Relaxed structures from a DFT study of interstitial C near the interface of Al2O3 on 4H-SiC(0001)

They can include metastable forms and reference structures, such as a clean host or a free molecule. Learned potentials proposed many of the starting structures, and made any amorphous part.

A periodic cell (Al50C76H4O81Si75, charge +2), relaxed in r2SCAN:
286
Lattice="11.0974 0 0 -0.4268 11.0892 0 0.2194 0.2714 24.2736" pbc="T T T"
C 8.185 0.778 0.14
C 10.326 3.059 0.218
C 7.32 3.741 0.243
C 4.287 4.423 0.182
C 6.501 6.647 0.245
C 5.609 9.621 0.175
C 0.063 0.066 0.273
C 5.184 1.501 0.317
C 3.433 7.489 0.267
C 0.478 8.164 0.269
C 8.727 8.893 0.304
C 2.594 10.459 0.291
C 2.213 2.316 0.374
C 1.298 5.208 0.367
C 9.47 5.964 0.441
Si 6.491 0.255 0.823
Si 8.61 2.508 0.811
Si 4.746 6.171 0.772
Si 6.906 8.386 0.805
Si 0.462 1.818 0.882
Si 5.612 3.254 0.856
Si 7.74 5.436 0.929
Si 1.734 6.971 0.907
Si 3.937 9.186 0.89
Si 0.885 9.882 0.899
Si 9.017 10.674 0.879
Si 3.499 1.057 0.983
Si 2.642 4.03 1.006
Si 9.939 7.664 1.039
Si 10.713 4.715 1.058
C 6.474 0.278 2.731
C 8.606 2.502 2.734
C 4.741 6.206 2.706
C 6.919 8.422 2.717
C 3.476 1.039 2.823
C 0.494 1.779 2.775
C 5.606 3.249 2.755
C 2.622 4.003 2.848
C 7.74 5.454 2.803
C 1.761 6.936 2.794
C 3.897 9.182 2.764
C 0.916 9.905 2.78
C 9.029 10.646 2.765
C 10.725 4.717 2.885
C 9.893 7.68 2.871
Si 1.761 0.538 3.422
Si 9.874 1.284 3.405
Si 6.896 2.01 3.375
Si 3.918 2.768 3.44
Si 9.003 4.214 3.445
Si 6.024 4.975 3.396
Si 3.057 5.732 3.43
Si 8.166 7.182 3.426
Si 5.192 7.926 3.36
Si 2.194 8.668 3.413
Si 10.305 9.42 3.434
Si 7.321 10.144 3.388
Si 4.347 10.89 3.412
Si 0.916 3.487 3.466
Si 0.07 6.448 3.481
C 1.764 0.532 5.308
C 9.875 1.279 5.301
C 6.888 2.009 5.279
C 3.907 2.755 5.319
C 0.917 3.486 5.339
C 9.013 4.223 5.327
C 6.026 4.973 5.291
C 3.052 5.717 5.317
C 0.062 6.446 5.348
C 8.163 7.188 5.31
C 5.183 7.925 5.268
C 2.193 8.663 5.302
C 10.303 9.416 5.314
C 7.315 10.139 5.282
C 4.331 10.883 5.296
Si 6.464 0.283 5.914
Si 3.475 1.025 5.926
Si 0.486 1.761 5.941
Si 8.585 2.5 5.934
Si 5.618 3.248 5.924
Si 2.628 3.987 5.946
Si 7.733 5.463 5.934
Si 4.759 6.205 5.929
Si 9.871 7.687 5.939
Si 6.883 8.418 5.922
Si 3.904 9.155 5.918
Si 0.915 9.893 5.934
Si 9.017 10.641 5.925
Si 10.725 4.718 5.957
Si 1.77 6.94 5.95
C 6.454 0.276 7.799
C 3.473 1.024 7.808
C 0.489 1.757 7.823
C 8.58 2.5 7.822
C 5.619 3.248 7.811
C 2.626 3.981 7.83
C 10.724 4.717 7.838
C 7.741 5.466 7.818
C 4.758 6.199 7.816
C 1.762 6.928 7.832
C 9.869 7.686 7.816
C 6.878 8.415 7.81
C 3.894 9.15 7.81
C 0.914 9.88 7.816
C 9.013 10.638 7.808
Si 8.149 0.77 8.437
Si 5.185 1.52 8.424
Si 2.202 2.255 8.45
Si 10.292 2.982 8.441
Si 3.47 7.421 8.443
Si 8.582 8.911 8.444
Si 5.6 9.639 8.445
Si 2.615 10.392 8.44
Si 10.731 11.112 8.428
Si 7.315 3.755 8.463
Si 4.337 4.471 8.45
Si 1.34 5.2 8.465
Si 9.444 5.968 8.455
Si 6.463 6.689 8.46
Si 0.477 8.153 8.458
C 8.13 0.764 10.337
C 5.186 1.526 10.297
C 10.281 2.969 10.324
C 9.455 5.986 10.334
C 3.453 7.403 10.333
C 8.57 8.918 10.332
C 5.577 9.627 10.347
C 2.609 10.398 10.342
C 10.734 11.097 10.308
C 2.21 2.254 10.366
C 7.321 3.773 10.384
C 4.339 4.458 10.351
C 1.338 5.177 10.371
C 6.464 6.685 10.354
C 0.478 8.137 10.365
Si 6.415 0.265 10.948
Si 3.501 1.036 10.946
Si 0.484 1.739 10.893
Si 8.565 2.49 10.896
Si 10.7 4.711 10.942
Si 4.759 6.192 10.948
Si 3.862 9.12 10.91
Si 0.907 9.864 10.935
Si 9.009 10.64 10.893
Si 5.624 3.233 10.956
Si 2.637 3.975 10.966
Si 7.779 5.514 11.026
Si 1.756 6.889 10.966
Si 9.85 7.706 10.986
Si 6.859 8.41 10.987
H 0.508 1.672 12.369
H 4.711 6.179 12.445
O 10.589 4.687 12.528
O 9.123 10.727 12.536
O 6.217 0.259 12.584
O 3.667 1.09 12.631
O 8.473 2.455 12.565
O 5.612 3.123 12.629
O 2.794 3.985 12.648
O 1.853 6.845 12.635
O 6.88 8.309 12.607
O 3.696 9.17 12.559
O 0.866 9.672 12.591
O 7.976 5.692 12.673
O 9.695 7.914 12.673
Al 4.243 10.727 13.376
Al 8.076 7.375 13.493
Al 3.988 2.81 13.633
Al 9.369 4.092 13.635
Al 2.029 8.475 13.636
Al 10.228 9.484 13.645
Al 9.64 1.084 13.699
Al 6.936 2.317 13.785
Al 2.634 5.444 13.893
O 10.379 2.643 14.097
O 10.577 11.157 14.378
O 8.01 0.923 14.51
O 2.743 10.176 14.53
O 7.782 3.743 14.615
O 8.455 9.18 14.599
O 2.153 1.836 14.733
O 5.258 1.896 14.692
O 3.989 4.381 14.734
O 2.968 7.117 14.706
O 0.443 8.683 14.747
O 5.263 10.11 14.789
Al 7.049 10.373 14.84
Al 1.218 11.194 14.774
Al 0.776 2.91 14.942
O 1.323 4.628 14.934
O 9.812 5.204 15.04
O 7.752 6.873 15.232
Al 8.015 5.144 15.705
Al 3.973 9.54 15.901
Al 0.183 5.53 15.958
Al 5.016 1.407 16.331
Al 8.147 8.402 16.263
Al 4.515 4.438 16.402
O 11.032 2.477 16.545
Al 2.943 7.168 16.467
O 0.82 10.837 16.527
O 1.091 6.873 16.64
Al 0.502 8.594 16.554
O 7.175 9.989 16.619
O 2.413 8.916 16.741
O 6.306 4.467 16.773
O 4.62 7.996 16.826
O 3.769 11.055 16.892
O 9.779 8.461 17.038
O 6.528 1.408 17.236
O 4.225 2.81 17.157
O 8.946 5.128 17.289
O 3.326 5.547 17.271
Al 0.54 1.153 17.5
Al 10.097 3.6 17.711
O 0.372 4.742 17.656
Al 2.19 10.535 17.673
Al 6.83 3.102 17.832
O 7.342 7.537 17.778
Al 6.677 10.948 18.11
Al 5.676 7.931 18.242
O 2.109 1.184 18.281
O 8.525 2.908 18.295
O 10.19 10.924 18.295
Al 1.916 5.241 18.39
Al 8.582 6.433 18.373
O 0.67 8.879 18.517
Al 3.422 2.273 18.626
C 8.991 11.135 18.682
Al 10.05 8.93 18.835
O 5.577 9.682 18.84
O 8.331 10.052 18.881
O 10.773 2.408 19.068
O 2.409 3.631 19.218
O 2.709 10.026 19.263
O 6.043 3.588 19.432
O 9.689 7.301 19.431
O 4.579 1.231 19.532
Al 8.925 1.74 19.578
O 5.369 6.611 19.575
O 7.194 1.05 19.68
O 1.722 6.461 19.697
Al 4.293 10.518 19.731
O 8.099 5.51 19.794
Al 1.818 8.45 19.796
Al 6.412 5.222 20.013
Al 1.044 2.841 20.084
Al 5.896 2.117 20.512
O 3.367 8.22 20.636
O 10.018 9.791 20.718
O 1.527 1.361 21.008
Al 9.396 6.307 20.953
O 0.623 4.169 21.147
Al 4.385 6.97 21.139
O 9.624 1.283 21.22
Al 1.514 5.783 21.407
Al 11.155 0.269 21.453
O 1.28 9.163 21.495
O 4.499 10.369 21.483
O 4.422 2.587 21.638
O 3.423 5.489 21.605
O 11.016 6.85 21.708
O 8.236 7.474 21.678
Al 8.632 9.207 21.658
O 7.229 2.42 21.842
O 6.44 5.218 21.834
O 5.705 7.941 21.913
O 7.339 10.372 21.933
O 9.241 4.743 22.032
Al 2.982 1.463 22.128
Al 2.976 9.37 22.078
Al 8.271 1.006 22.421
Al 5.779 9.659 22.489
Al 7.65 4.021 22.572
Al 3.931 4.087 22.641
Al 6.86 6.838 22.606
Al 10.838 4.194 22.739
Al 0.136 8.393 22.66
O 2.699 10.978 23.037
O 0.301 0.339 23.114
O 3.435 8.001 23.105
O 2.574 2.838 23.166
O 1.216 5.266 23.198
O 9.518 9.1 23.16
H 5.38 1.767 23.497
H 9.732 6.286 23.628

A periodic cell (Al50C76H4O81Si75), relaxed in r2SCAN:
286
Lattice="11.0974 0 0 -0.4268 11.0892 0 0.2194 0.2714 24.2736" pbc="T T T"
C 8.158 0.844 0.177
C 10.315 3.114 0.236
C 4.273 4.471 0.188
C 6.501 6.708 0.228
C 0.439 8.26 0.186
C 5.59 9.678 0.178
C 0.06 0.151 0.347
C 5.167 1.555 0.336
C 7.312 3.807 0.272
C 1.282 5.266 0.349
C 3.434 7.539 0.258
C 8.667 8.955 0.289
C 2.587 10.508 0.279
C 2.193 2.369 0.405
C 9.46 6.026 0.436
Si 6.473 0.304 0.834
Si 8.596 2.566 0.821
Si 4.747 6.224 0.755
Si 1.7 7.051 0.838
Si 6.89 8.446 0.808
Si 0.445 1.885 0.932
Si 5.602 3.308 0.857
Si 7.734 5.502 0.927
Si 3.923 9.238 0.884
Si 0.872 9.935 0.889
Si 8.992 10.724 0.865
Si 3.482 1.103 0.987
Si 2.627 4.089 1.009
Si 10.698 4.777 1.047
Si 9.917 7.744 0.982
C 6.46 0.321 2.745
C 8.596 2.549 2.75
C 4.738 6.248 2.702
C 6.901 8.467 2.726
C 3.465 1.079 2.832
C 0.484 1.838 2.815
C 5.595 3.293 2.763
C 7.733 5.504 2.807
C 1.747 6.987 2.758
C 9.884 7.732 2.843
C 3.888 9.222 2.766
C 0.913 9.948 2.782
C 9.022 10.696 2.768
C 2.611 4.05 2.854
C 10.716 4.766 2.882
Si 1.75 0.579 3.424
Si 9.863 1.327 3.411
Si 6.885 2.052 3.376
Si 3.907 2.81 3.438
Si 8.995 4.261 3.441
Si 6.017 5.018 3.391
Si 3.046 5.783 3.408
Si 8.161 7.231 3.411
Si 5.183 7.967 3.356
Si 2.184 8.708 3.4
Si 10.297 9.463 3.419
Si 7.314 10.186 3.384
Si 4.335 10.927 3.413
Si 0.906 3.54 3.474
Si 0.059 6.501 3.454
C 1.756 0.562 5.312
C 9.866 1.31 5.309
C 6.878 2.039 5.284
C 3.897 2.785 5.322
C 0.91 3.522 5.347
C 9.006 4.255 5.327
C 6.019 5.003 5.291
C 3.043 5.75 5.305
C 0.055 6.479 5.333
C 8.157 7.219 5.304
C 5.174 7.954 5.269
C 2.186 8.69 5.296
C 10.296 9.446 5.307
C 7.308 10.17 5.283
C 4.321 10.911 5.3
Si 6.456 0.31 5.911
Si 3.466 1.053 5.924
Si 0.479 1.791 5.939
Si 8.576 2.53 5.932
Si 5.609 3.277 5.923
Si 2.62 4.02 5.942
Si 10.718 4.751 5.95
Si 7.726 5.492 5.927
Si 4.75 6.233 5.921
Si 1.761 6.967 5.938
Si 9.865 7.715 5.925
Si 6.876 8.446 5.913
Si 3.894 9.18 5.912
Si 0.907 9.919 5.924
Si 9.01 10.668 5.919
C 6.447 0.292 7.797
C 3.466 1.04 7.807
C 0.484 1.773 7.821
C 8.572 2.516 7.822
C 5.611 3.264 7.812
C 2.621 3.998 7.831
C 10.718 4.732 7.832
C 7.732 5.48 7.814
C 4.749 6.213 7.811
C 1.756 6.939 7.822
C 9.862 7.699 7.804
C 6.871 8.431 7.801
C 3.886 9.165 7.806
C 0.908 9.894 7.807
C 9.008 10.652 7.804
Si 8.144 0.782 8.432
Si 5.178 1.534 8.423
Si 2.197 2.269 8.449
Si 10.286 2.995 8.436
Si 9.437 5.978 8.445
Si 6.454 6.705 8.45
Si 3.462 7.433 8.436
Si 0.471 8.164 8.444
Si 8.576 8.922 8.432
Si 5.594 9.653 8.438
Si 2.608 10.404 8.434
Si 10.727 11.125 8.422
Si 7.308 3.767 8.464
Si 4.331 4.485 8.454
Si 1.332 5.212 8.466
C 8.126 0.76 10.33
C 5.179 1.527 10.294
C 10.276 2.966 10.315
C 9.447 5.978 10.319
C 6.456 6.692 10.339
C 3.446 7.404 10.322
C 0.474 8.132 10.34
C 8.567 8.914 10.316
C 5.574 9.63 10.339
C 2.603 10.398 10.334
C 10.732 11.096 10.301
C 2.206 2.256 10.364
C 7.315 3.768 10.387
C 4.334 4.461 10.358
C 1.328 5.174 10.375
Si 6.409 0.266 10.942
Si 3.494 1.031 10.944
Si 0.48 1.738 10.891
Si 8.564 2.481 10.9
Si 10.685 4.703 10.944
Si 4.755 6.199 10.945
Si 3.858 9.119 10.9
Si 0.903 9.853 10.927
Si 9.008 10.632 10.884
Si 5.618 3.229 10.969
Si 2.632 3.974 10.976
Si 7.767 5.514 11.013
Si 1.75 6.888 10.963
Si 9.849 7.694 10.958
Si 6.858 8.412 10.979
H 0.502 1.673 12.364
H 4.722 6.196 12.438
O 10.55 4.646 12.527
O 3.708 9.155 12.543
O 9.126 10.685 12.521
O 6.213 0.263 12.579
O 3.659 1.067 12.624
O 8.486 2.403 12.563
O 5.605 3.086 12.636
O 7.929 5.698 12.642
O 1.846 6.835 12.622
O 9.713 7.861 12.632
O 6.887 8.319 12.601
O 0.867 9.631 12.569
O 2.793 3.961 12.656
Al 4.231 10.705 13.39
Al 8.082 7.339 13.478
Al 2.042 8.426 13.638
Al 10.26 9.401 13.63
Al 9.66 1.003 13.716
Al 3.982 2.751 13.656
Al 9.396 3.998 13.674
Al 6.934 2.22 13.776
Al 2.628 5.358 13.947
O 10.403 2.561 14.117
O 10.595 11.072 14.36
O 8.019 0.81 14.488
O 8.506 9.045 14.528
O 2.738 10.123 14.515
O 7.788 3.657 14.59
O 2.158 1.771 14.744
O 5.256 1.808 14.688
O 2.983 7.025 14.701
O 0.474 8.581 14.71
O 3.989 4.301 14.755
O 5.264 10.04 14.755
Al 7.066 10.231 14.756
Al 1.222 11.135 14.823
Al 0.768 2.808 15.04
O 1.31 4.538 14.972
O 9.808 5.13 15.055
O 7.732 6.76 15.19
Al 7.985 5.032 15.725
Al 4.001 9.491 15.921
Al 0.166 5.453 15.999
Al 8.172 8.253 16.212
Al 5.024 1.352 16.354
Al 4.527 4.348 16.434
Al 2.995 7.101 16.471
Al 0.548 8.532 16.522
O 7.189 9.783 16.498
O 0.781 10.692 16.524
O 11.009 2.323 16.588
O 1.128 6.783 16.664
O 2.443 8.833 16.705
O 6.321 4.326 16.771
O 4.662 7.949 16.827
O 9.821 8.268 16.934
O 3.737 11.011 16.858
O 4.178 2.729 17.143
O 6.542 1.331 17.239
O 8.918 4.97 17.298
O 3.35 5.483 17.269
Al 0.358 0.935 17.62
O 0.343 4.649 17.669
O 7.397 7.413 17.732
Al 2.152 10.453 17.689
Al 10.095 3.443 17.765
Al 6.861 3 17.927
Al 6.889 10.862 17.931
O 9.899 10.725 18.136
Al 5.763 7.933 18.237
O 2.029 1.063 18.266
O 8.55 2.734 18.368
Al 1.897 5.223 18.369
Al 8.669 6.344 18.35
O 0.71 8.917 18.493
Al 3.321 2.187 18.59
Al 10.032 8.881 18.671
O 5.692 9.705 18.753
C 8.645 10.889 18.851
O 10.807 2.26 19.091
O 2.379 3.596 19.173
O 2.851 9.973 19.206
O 9.855 7.191 19.331
O 4.517 1.279 19.541
O 6.041 3.632 19.456
O 8.522 9.531 19.515
O 5.455 6.622 19.566
Al 8.856 1.51 19.693
O 1.745 6.46 19.66
Al 4.423 10.582 19.657
O 8.173 5.485 19.8
Al 1.908 8.444 19.766
O 7.074 1.147 19.881
Al 6.484 5.246 20.016
Al 1.021 2.87 20.078
Al 5.824 2.194 20.579
O 3.483 8.179 20.573
Al 9.46 6.362 20.919
O 1.528 1.443 21.04
O 0.603 4.224 21.12
Al 4.482 6.96 21.138
O 10.319 9.922 21.179
O 9.599 1.456 21.403
Al 1.493 5.874 21.398
O 1.452 9.075 21.444
Al 8.623 9.365 21.389
O 4.545 10.386 21.425
Al 11.127 0.492 21.599
O 3.429 5.527 21.611
O 8.305 7.556 21.579
O 4.368 2.628 21.674
O 11.032 6.937 21.699
O 6.475 5.323 21.837
O 5.773 8.01 21.897
O 7.129 2.53 21.977
Al 3.084 9.359 22.004
O 7.336 10.489 21.956
O 9.247 4.814 22.071
Al 2.946 1.485 22.166
Al 8.176 1.105 22.467
Al 0.031 8.656 22.474
Al 5.819 9.724 22.47
Al 3.885 4.127 22.65
Al 7.647 4.112 22.599
Al 6.969 6.951 22.569
Al 10.832 4.22 22.726
O 2.782 10.984 23.029
O 3.522 8.038 23.095
O 0.521 0.573 23.216
O 2.548 2.872 23.204
O 1.212 5.284 23.185
O 9.347 9.175 23.16
H 5.365 1.817 23.517
H 9.737 6.341 23.623

A periodic cell (Al50C76H4O81Si75, charge +1, net moment 1 μB), relaxed in r2SCAN:
286
Lattice="11.0974 0 0 -0.4268 11.0892 0 0.2194 0.2714 24.2736" pbc="T T T"
C 8.196 0.779 0.091
C 4.309 4.411 0.097
C 0.139 0.107 0.171
C 10.34 3.069 0.213
C 7.332 3.724 0.206
C 6.51 6.637 0.217
C 0.457 8.171 0.181
C 8.713 8.908 0.229
C 5.606 9.597 0.182
C 5.202 1.485 0.276
C 2.287 2.296 0.296
C 3.455 7.475 0.275
C 1.312 5.206 0.368
C 9.478 5.957 0.415
C 2.627 10.404 0.352
Si 4.764 6.155 0.749
Si 6.505 0.236 0.79
Si 0.496 1.856 0.833
Si 8.619 2.503 0.784
Si 5.621 3.246 0.81
Si 6.917 8.379 0.782
Si 9.036 10.676 0.774
Si 2.681 4.033 0.943
Si 7.748 5.427 0.899
Si 1.728 6.982 0.863
Si 3.96 9.155 0.929
Si 0.903 9.849 0.863
Si 3.544 1.032 0.979
Si 9.934 7.678 0.974
Si 10.727 4.726 1.058
C 6.488 0.278 2.706
C 0.524 1.784 2.727
C 8.617 2.502 2.71
C 5.617 3.245 2.724
C 4.756 6.197 2.692
C 6.931 8.417 2.701
C 9.064 10.66 2.693
C 3.498 1.036 2.815
C 2.643 3.997 2.802
C 7.75 5.449 2.781
C 1.766 6.946 2.765
C 9.897 7.687 2.826
C 3.915 9.172 2.788
C 0.916 9.907 2.751
C 10.734 4.722 2.879
Si 7.343 10.146 3.349
Si 1.778 0.537 3.399
Si 9.892 1.288 3.367
Si 6.907 2.009 3.354
Si 3.933 2.769 3.423
Si 0.937 3.495 3.438
Si 9.011 4.214 3.43
Si 6.034 4.97 3.381
Si 3.066 5.733 3.4
Si 8.178 7.181 3.404
Si 5.209 7.918 3.361
Si 2.202 8.668 3.404
Si 10.312 9.422 3.404
Si 4.367 10.884 3.412
Si 0.076 6.46 3.458
C 1.773 0.536 5.288
C 9.888 1.284 5.272
C 6.895 2.012 5.265
C 3.916 2.759 5.307
C 0.93 3.489 5.316
C 9.02 4.225 5.314
C 6.034 4.974 5.281
C 3.058 5.72 5.296
C 0.07 6.454 5.33
C 8.172 7.189 5.296
C 5.194 7.925 5.269
C 2.199 8.67 5.296
C 10.309 9.421 5.291
C 7.331 10.146 5.258
C 4.343 10.887 5.295
Si 6.477 0.287 5.91
Si 3.484 1.03 5.922
Si 0.496 1.765 5.928
Si 8.593 2.503 5.923
Si 5.626 3.251 5.921
Si 2.636 3.993 5.936
Si 10.734 4.722 5.94
Si 7.74 5.465 5.928
Si 4.765 6.207 5.926
Si 1.778 6.945 5.943
Si 9.878 7.692 5.928
Si 6.895 8.424 5.917
Si 3.914 9.159 5.921
Si 0.92 9.9 5.925
Si 9.028 10.649 5.912
C 6.458 0.283 7.799
C 3.475 1.03 7.807
C 0.491 1.763 7.813
C 8.581 2.504 7.817
C 5.62 3.254 7.811
C 2.628 3.989 7.823
C 10.73 4.721 7.823
C 7.745 5.47 7.812
C 4.76 6.207 7.819
C 1.773 6.936 7.828
C 9.876 7.694 7.805
C 6.883 8.426 7.809
C 3.902 9.161 7.817
C 0.918 9.892 7.809
C 9.018 10.649 7.798
Si 8.151 0.775 8.445
Si 5.186 1.527 8.433
Si 2.202 2.263 8.449
Si 10.293 2.989 8.438
Si 9.45 5.972 8.448
Si 8.589 8.922 8.442
Si 10.733 11.121 8.435
Si 7.316 3.761 8.471
Si 4.338 4.48 8.455
Si 1.341 5.21 8.464
Si 6.47 6.696 8.462
Si 3.478 7.436 8.461
Si 0.486 8.165 8.452
Si 5.606 9.653 8.467
Si 2.619 10.397 8.452
C 8.123 0.769 10.346
C 5.174 1.537 10.309
C 10.274 2.976 10.319
C 9.461 5.986 10.323
C 0.489 8.152 10.35
C 8.58 8.93 10.322
C 10.731 11.108 10.322
C 2.2 2.268 10.363
C 7.313 3.779 10.401
C 4.33 4.474 10.358
C 1.332 5.192 10.373
C 6.472 6.692 10.352
C 3.463 7.432 10.362
C 5.587 9.65 10.383
C 2.609 10.406 10.358
Si 0.475 1.753 10.908
Si 8.559 2.49 10.907
Si 9.004 10.647 10.924
Si 6.406 0.292 10.998
Si 3.484 1.044 10.961
Si 5.604 3.245 10.977
Si 2.625 3.99 10.968
Si 10.693 4.713 10.956
Si 7.79 5.526 11.046
Si 4.768 6.208 10.962
Si 1.757 6.907 10.972
Si 9.862 7.711 10.963
Si 6.879 8.416 11.001
Si 3.877 9.155 10.975
Si 0.906 9.872 10.958
H 0.489 1.716 12.387
O 10.575 4.638 12.542
H 4.735 6.184 12.456
O 6.181 0.386 12.639
O 3.599 1.109 12.639
O 8.445 2.422 12.573
O 1.836 6.864 12.639
O 9.755 7.889 12.617
O 6.919 8.289 12.6
O 3.737 9.255 12.63
O 0.872 9.681 12.614
O 9.099 10.737 12.563
O 5.549 3.133 12.657
O 2.749 4.003 12.653
O 8.018 5.684 12.684
Al 4.246 10.839 13.514
Al 8.126 7.444 13.556
Al 6.88 2.324 13.727
Al 3.865 2.805 13.665
Al 9.312 4.126 13.661
Al 2.016 8.49 13.671
Al 10.197 9.434 13.695
Al 9.55 1.056 13.77
Al 2.553 5.431 13.927
O 10.286 2.641 14.207
O 10.517 11.149 14.438
O 7.931 1.022 14.618
O 7.694 3.754 14.576
O 8.726 8.913 14.616
O 2.689 10.179 14.604
O 2.887 7.099 14.729
O 2.081 1.814 14.783
O 4.968 1.865 14.763
O 3.844 4.347 14.804
O 0.462 8.68 14.785
Al 1.153 11.173 14.829
O 1.221 4.614 14.942
Al 0.701 2.872 15.048
O 9.7 5.26 15.07
O 5.164 10.35 15.099
O 7.573 6.857 15.221
Al 7.805 5.157 15.682
Al 6.603 11.184 15.772
Al 0.097 5.556 15.929
Al 3.818 9.659 16.062
Al 8.132 8.4 16.204
Al 4.614 1.508 16.475
Al 4.379 4.413 16.482
Al 2.901 7.198 16.477
O 6.181 4.427 16.639
Al 0.394 8.579 16.589
O 0.679 10.787 16.598
O 11.067 2.404 16.68
O 1.024 6.856 16.713
O 2.298 8.893 16.835
O 6.327 1.37 16.898
O 4.529 8.049 16.852
O 7.354 10.023 16.874
O 3.403 11.143 17.042
O 9.719 8.476 17.124
O 8.7 4.999 17.302
O 3.246 5.601 17.284
Al 11.182 0.851 17.451
O 4.103 2.901 17.495
Al 6.89 2.985 17.493
Al 9.918 3.596 17.609
O 0.205 4.758 17.587
O 8.536 2.463 17.737
O 7.278 7.449 17.709
Al 1.928 10.412 17.863
Al 5.626 7.807 18.225
Al 1.745 5.357 18.289
Al 8.545 6.395 18.362
O 9.542 11.288 18.51
O 0.569 9.079 18.599
Al 7.154 10.322 18.65
O 1.492 0.941 18.733
O 5.562 9.512 18.913
Al 9.884 8.908 18.955
O 6.408 3.454 19.191
O 2.222 3.729 19.159
Al 9.077 1.546 19.291
O 10.275 2.928 19.279
Al 3.717 2.67 19.37
O 9.812 7.128 19.358
O 2.704 10.027 19.358
O 7.42 0.837 19.525
O 4.813 1.185 19.525
O 5.343 6.438 19.512
O 8.178 9.251 19.568
O 1.62 6.515 19.664
Al 4.323 10.5 19.72
O 8.077 5.512 19.808
Al 1.784 8.439 19.822
Al 0.75 3.135 19.908
Al 6.424 5.063 19.962
C 1.277 1.063 20.081
Al 6.179 2.052 20.29
O 3.379 8.142 20.582
O 2.454 1.397 20.726
O 4.57 3.235 20.941
Al 9.407 6.246 20.909
O 10.164 9.547 20.88
Al 4.428 6.915 21.047
O 9.525 1.123 21.154
O 0.647 4.212 21.229
Al 10.542 11.234 21.217
Al 1.501 5.847 21.417
Al 8.465 9.136 21.372
O 1.36 9.098 21.517
O 4.502 10.283 21.473
O 3.35 5.581 21.607
O 10.999 6.821 21.724
O 8.303 7.38 21.733
O 7.196 2.34 21.786
O 6.443 5.146 21.805
O 5.752 7.868 21.836
O 7.251 10.333 21.945
O 9.23 4.689 22.018
Al 3.041 9.287 22.037
Al 8.22 0.921 22.364
Al 4 4.119 22.434
Al 2.326 1.126 22.508
Al 7.649 3.956 22.524
Al -0.006 8.473 22.507
Al 5.743 9.572 22.498
Al 6.89 6.769 22.568
Al 10.815 4.259 22.761
O 0.629 0.581 22.852
O 2.793 2.726 23.055
O 3.558 8.017 23.122
O 9.409 9.21 23.078
O 2.765 10.817 23.12
O 1.229 5.257 23.221
H 5.348 1.728 23.454
H 9.734 6.283 23.601
